Within rVV10, C8H12Se4 (P-1) is found to have a calculated density of 2.454 g/cm^3, a mean nearest-neighbor separation of 1.295 Å, a lattice parameter along the a axis of 6.547 Å, a b lattice parameter of 6.781 Å, a lattice parameter c of 7.940 Å and a first-shell ⟨d⟩ at the Se site of 1.657 Å. Mg$_{3}$GeZn$_{3}$O$_{7}$ (#160) was studied in r²SCAN, where its calculated density equals 4.348 g/cm^3, its mean nearest-neighbor separation equals 1.984 Å, its lattice parameter along the a axis equals 3.236 Å, its lattice parameter c equals 57.34 Å and its average Ge-site bond length (4 nearest neighbors) equals 2.200 Å. SnPb$_{2}$SiP$_{4}$ (#82) was studied in r²SCAN, where its calculated density equals 5.678 g/cm^3, its mean nearest-neighbor separation equals 2.455 Å, its lattice parameter along the a axis equals 6.822 Å, its lattice parameter c equals 8.611 Å and its average Pb-site bond length (4 nearest neighbors) equals 2.952 Å. HfSnS2Se2 (P-3m1) was studied in HSE06+D3, where its calculated density equals 5.838 g/cm^3, its mean nearest-neighbor separation equals 2.594 Å, its lattice parameter along the a axis equals 3.703 Å, its lattice parameter c equals 24.88 Å and its average Hf-site bond length (6 nearest neighbors) equals 2.602 Å. SnMgF$_{6}$ (#225) was studied in r²SCAN, where its calculated density equals 3.503 g/cm^3, its mean nearest-neighbor separation equals 1.965 Å, its lattice parameter along the a axis equals 7.869 Å and its average Sn-site bond length (6 nearest neighbors) equals 1.970 Å. Within r²SCAN, Sc2GeSe (Pmmm) is found to have a calculated density of 4.840 g/cm^3 and a mean nearest-neighbor separation of 2.737 Å. Within r²SCAN, AgPd$_{6}$Hf (#38) is found to have a calculated density of 12.24 g/cm^3, a mean nearest-neighbor separation of 2.770 Å, a lattice parameter along the a axis of 7.917 Å, a b lattice parameter of 5.629 Å and a lattice parameter c of 16.90 Å. LuRu2BP (Cmcm) was studied in GGA-PBEsol, where its calculated density equals 9.699 g/cm^3, its mean nearest-neighbor separation equals 2.148 Å, its lattice parameter along the a axis equals 3.748 Å, its b lattice parameter equals 10.99 Å, its lattice parameter c equals 6.961 Å and its average Lu-site bond length (4 nearest neighbors) equals 2.607 Å. SnMgCl$_{6}$ (#149) was studied in HSE, where its calculated density equals 3.139 g/cm^3, its mean nearest-neighbor separation equals 2.465 Å, its lattice parameter along the a axis equals 6.171 Å, its lattice parameter c equals 5.707 Å and its average Cl-site bond length (2 nearest neighbors) equals 2.499 Å. Within r²SCAN+rVV10, GeSi$_{9}$C$_{2}$ (#156) is found to have a calculated density of 2.693 g/cm^3, a mean nearest-neighbor separation of 2.167 Å, a lattice parameter along the a axis of 3.734 Å, a lattice parameter c of 17.84 Å and an average Ge-site bond length (4 nearest neighbors) of 2.345 Å. Within GGA-PBEsol, CdLi$_{2}$SiTe$_{4}$ (#121) is found to have a calculated density of 4.645 g/cm^3, a mean nearest-neighbor separation of 2.606 Å, a lattice parameter along the a axis of 6.165 Å, a lattice parameter c of 12.51 Å and an average Li-site bond length (4 nearest neighbors) of 2.691 Å. Within r²SCAN, BiAu$_{2}$AgBa$_{4}$ (#166) is found to have a calculated density of 7.368 g/cm^3, a mean nearest-neighbor separation of 3.432 Å, a lattice parameter along the a axis of 5.686 Å, a lattice parameter c of 30.43 Å and an average Ba-site bond length (14 nearest neighbors) of 3.836 Å. PdPtMn$_{2}$ (#47) was studied in GGA-PBEsol (remark: not the ground state), where its calculated density equals 11.85 g/cm^3, its mean nearest-neighbor separation equals 2.673 Å, its lattice parameter along the a axis equals 2.897 Å, its b lattice parameter equals 3.437 Å, its lattice parameter c equals 5.791 Å and its average Mn-site bond length (12 nearest neighbors) equals 2.748 Å. O (C2/c) was studied in rVV10, where its calculated density equals 2.071 g/cm^3, its mean nearest-neighbor separation equals 1.227 Å, its lattice parameter along the a axis equals 5.338 Å, its b lattice parameter equals 9.555 Å, its lattice parameter c equals 4.297 Å and its lattice angle β of the conventional cell equals 110.6 °. When O2 (solid) is measured, the density is 1.542 g/cm³ (4.2 K). Within r²SCAN, Al$_{6}$RhNiW$_{4}$ (#164) is found to have a calculated density of 10.50 g/cm^3, a mean nearest-neighbor separation of 2.506 Å, a lattice parameter along the a axis of 5.032 Å, a lattice parameter c of 7.633 Å and an average Ni-site bond length (6 nearest neighbors) of 2.389 Å. Within r²SCAN, Zn$_{6}$Hg$_{2}$S$_{7}$Se (#156) is found to have a calculated density of 5.302 g/cm^3, a mean nearest-neighbor separation of 2.361 Å, a lattice parameter along the a axis of 3.907 Å, a lattice parameter c of 25.98 Å and an average Zn-site bond length (4 nearest neighbors) of 2.369 Å. Mn$_{2}$Mo$_{3}$ (#123) was studied in GGA-PBEsol, where its calculated density equals 9.818 g/cm^3, its mean nearest-neighbor separation equals 2.587 Å, its lattice parameter along the a axis equals 3.027 Å, its lattice parameter c equals 14.69 Å and its average Mn-site bond length (8 nearest neighbors) equals 2.579 Å. Within GGA-PBEsol, WRuCoAl (Pmmm) is found to have a calculated density of 11.53 g/cm^3, a mean nearest-neighbor separation of 2.579 Å, a lattice parameter along the a axis of 2.966 Å, a b lattice parameter of 4.221 Å, a lattice parameter c of 4.267 Å and an average W-site bond length (8 nearest neighbors) of 2.589 Å. Within GGA-PBEsol, Hf$_{2}$ScLiO$_{6}$ (#146) is found to have a calculated density of 7.219 g/cm^3, a mean nearest-neighbor separation of 2.039 Å, a lattice parameter along the a axis of 5.318 Å, a lattice parameter c of 14.22 Å and an average Hf-site bond length (6 nearest neighbors) of 2.081 Å. Within r²SCAN, Be$_{3}$CdS$_{3}$Se (#25) is found to have a calculated density of 3.722 g/cm^3, a mean nearest-neighbor separation of 2.200 Å, a lattice parameter along the a axis of 3.622 Å, a b lattice parameter of 3.623 Å, a lattice parameter c of 10.70 Å and an average Be-site bond length (4 nearest neighbors) of 2.176 Å. Within r²SCAN, Ni$_{4}$ScAs$_{2}$ (#136) is found to have a calculated density of 7.726 g/cm^3, a mean nearest-neighbor separation of 2.406 Å, a lattice parameter along the a axis of 7.050 Å, a lattice parameter c of 3.715 Å and an average Ni-site bond length (9 nearest neighbors) of 2.490 Å. Ni$_{3}$Nb (#166) was studied in r²SCAN, where its calculated density equals 9.252 g/cm^3, its mean nearest-neighbor separation equals 2.511 Å, its lattice parameter along the a axis equals 5.093 Å, its lattice parameter c equals 19.35 Å and its minimum pair distance r$_{min}$ around Ni sites equals 2.474 Å. Within r²SCAN, CrAs$_{2}$ (#194) is found to have a calculated density of 6.500 g/cm^3, a mean nearest-neighbor separation of 2.404 Å, a lattice parameter along the a axis of 3.364 Å, a lattice parameter c of 10.53 Å and a first-shell ⟨d⟩ at the As site of 2.404 Å. Pd$_{4}$Co$_{3}$Fe$_{8}$Mn (#99) was studied in GGA-PBEsol, where its calculated density equals 9.517 g/cm^3, its mean nearest-neighbor separation equals 2.487 Å, its lattice parameter along the a axis equals 2.686 Å, its lattice parameter c equals 26.70 Å and its average Pd-site bond length (12 nearest neighbors) equals 2.661 Å.